When Ga₁₈Mg₁₁S₃₆ (P1, no. 1) is calculated with r²SCAN, the ε_STH − ε_VBM is 2.16 eV.

We ran r²SCAN on Na₁₂O₁₇V₄ (P1, no. 1) and found that its ε_STH − ε_VBM is 2.49 eV and its EST(h⁺) is 1.24 eV.